Calculations on Cd substituting for Cu in AgCu2O4 (C2/c) (1 in 8) with HISS+SOC yield a density of electronic states g(E) within roughly 0.4 eV on either side of the Fermi level of 0.222 states/eV per atom.
Calculations on a neutral Y vacancy (site 2 of 2) in Y3TaPt12 (P4/mmm) (32-atom cell) with r²SCAN+D3(BJ)-ATM yield a density of electronic states g(E) within roughly 0.4 eV on either side of the Fermi level of 0.587 states/eV per atom.
With DFT-PBEsol, we obtain for HfZrW2Ag2 intermetallic (Imma, no. 74) a ΔHf of -0.04 eV per atom.
Calculations on a neutral Ag vacancy (next to 10 Ag and 2 Al) in Ag7Al intermetallic (C2/m, no. 12) (Ag-rich limit, 32-atom supercell) with DFT (LDA) (remark: doubtful: it includes the strain energy of another functional's geometry) yield a formation energy of 1.18 eV.
With PET-OMat-S (machine-learned potential), we obtain for the zirconium tantalum cobalt silicide ZrTaCoSi2 (I-4m2, no. 119) (remark: without LO-TO splitting) a highest Γ-point phonon frequency of 502 cm^-1.
Calculations on Se substituting for Te in LuAgTe2 (P-3m1) (1 in 18) with DFT-r2SCAN yield a lattice parameter along the a axis of 4.293 Å, a cell length c of 6.973 Å, a mean dopant–neighbour distance over the 6 closest atoms of 2.964 Å and a change in cell volume per atom of -0.874 %.
With DFT-HSE06, we obtain for a Sc2S2Te(010) slab (Immm, no. 71) (thickness t = 7.6 Å) an ionization potential of 5.83 eV.
With DFT-r2SCAN, we obtain for a Ga-on-Hf substitution in HfSi2 (hafnium disilicide) (C2/c, no. 15) (site fraction 1/10) a substitutional energy of 4.34 eV.
Calculations on a (100)-oriented surface of Y2IrNi intermetallic (P21/m, no. 11) (thickness t = 10.4 Å) with DFT-HSE06 yield a computed electronic band gap of 0.00 eV.
Calculations on a Ge2Sb2SeTe4(010) slab (Cm, no. 8) (thickness t = 11.8 Å) with HSEsol yield a conduction band minimum below the vacuum level of 3.89 eV.
Calculations on the (100) surface of Ti3CuGa3 (C2/m) (9.8 Å film) with DFT-HSE06 yield a density of electronic states g(E) within roughly 0.2 eV on either side of the Fermi level of 0.609 states/eV per atom.
With HSE06+D3(BJ), we obtain for TaPtSe5 (Cmcm) (remark: doubtful: it includes the strain energy of another functional's geometry) a ΔHf of -0.58 eV per atom.
Calculations on a P-on-S substitution (site 2 of 2) in ordered Cd0.5Hg0.5S (Pna21, no. 33) (site fraction 1/16) with r²SCAN+SOC (remark: doubtful: it includes the strain energy of another functional's geometry) yield a substitutional energy of 2.02 eV.
Calculations on Ba5Ga intermetallic (P4/mmm, no. 123) with DFT-HSE06 yield a computed electronic band gap of 0.00 eV.
With DFT (LDA), we obtain for a (010)-oriented surface of TiSi (titanium monosilicide) (Cmcm, no. 63) (thickness t = 14.0 Å) a computed electronic band gap of 0.00 eV. In the lab, bulk TiSi (Pnma) shows a band gap of 0 eV (metallic, no gap).
Calculations on a neutral Sn vacancy in a sheet of Sn3S4Se2 (36-atom simulation cell) with MS-PBEl (remark: doubtful) yield an ionization potential of 6.00 eV.
With TM, we obtain for a (10-10)-oriented surface of hafnium aluminum arsenide Hf6AlAs2 (P-62m, no. 189) (thickness t = 18.8 Å) (remark: doubtful: it includes the strain energy of another functional's geometry) an E_surf of 2.08 J m⁻².
With SOGGA, we obtain for the barium copper nickel phosphide Ba2Cu3NiP8 (P-4m2, no. 115) a V/N of 17.8 Å³ per atom.
Calculations on an Y6PSe3S2(010) slab (C2/m, no. 12) (thickness t = 17.7 Å) with DFT-r2SCAN yield a density of electronic states g(E) within roughly 0.2 eV on either side of the Fermi level of 0.421 states/eV per atom.
With DFT-HSE06, we obtain for a (11-20)-oriented surface of SrNiCu2 intermetallic (R3m, no. 160) (thickness t = 6.2 Å) a density of electronic states g(E) within roughly 0.2 eV on either side of the Fermi level of 0.430 states/eV per atom.
Calculations on the lanthanum palladium platinum nitride La4PdPtN4 (Cmmm, no. 65) with vdW-DF3-opt2 yield a compression modulus of 123 GPa.
Calculations on a neutral Pd vacancy in palladium copper gallium oxide PdCuGaO4 (Imma, no. 74) (28-atom supercell, referenced to the pure elements) with DFT-r2SCAN (remark: doubtful) yield a formation energy of 1.91 eV.
Calculations on Co4FeNi3 intermetallic (P-6m2, no. 187) with DFT-PBEsol yield a density of 9.312 g/cc, an average distance from each atom to its closest neighbor of 2.440 Å, a lattice parameter along the a axis of 4.910 Å, a cell length c of 3.994 Å, a mean separation ⟨d⟩ between nickel and its 12 closest neighbors of 2.451 Å and a mean separation ⟨d⟩ between iron and its 12 closest neighbors of 2.456 Å.
With DFT-PBEsol, we obtain for a Hf-on-vanadium substitution in pyrochlore Y2V2O7 (site fraction 1/8) a density of electronic states g(E) within roughly 0.4 eV on either side of the Fermi level of 0.368 states/eV per atom, a near-EF spin polarization of 96.97 %, a cell spin magnetic moment of 7 μB and a highest spin moment of any atom of 1.028 μB.
With r²SCAN+D3(BJ), we obtain for the neutral S self-interstitial in ordered InSe0.5S0.5 (P63mc, no. 186) (48-atom supercell, referenced to the pure elements) a formation energy of 1.61 eV.
With r²SCAN+SOC, we obtain for HfZr3Sb2As2 (P3m1, no. 156) a density of electronic states g(E) within roughly 0.4 eV on either side of the Fermi level of 0.308 states/eV per atom.
Calculations on Co5Pd intermetallic (P-3m1, no. 164) with DFT-r2SCAN yield a V/N of 11.6 Å³ per atom.
Calculations on an As-on-Se substitution (next to 2 Cd and 4 Mg) in Mg2Cd4S3Se3 (P2/m, no. 10) (site fraction 1/6) with HSE03 yield a computed energy of the lowest unoccupied state relative to the highest occupied state of 0.000 eV.
With DFT (LDA), we obtain for CdSnAt4 (P21/m, no. 11) a ΔHf of -0.57 eV per atom.
Calculations on a (10-10)-oriented surface of barium palladium oxide BaPdO3 (P63mc, no. 186) (thickness t = 4.9 Å) with HISS yield a computed minimum vertical band gap of 4.309 eV.
Calculations on an ordered Mg0.5Hg0.5S(11-20) slab (R-3m, no. 166) (thickness t = 3.9 Å) with WC yield an E_surf of 0.30 J m⁻².
Calculations on a SrZnOTe(11-20) slab (P63mc, no. 186) (thickness t = 6.2 Å) with N12 yield an ionization potential of 4.56 eV.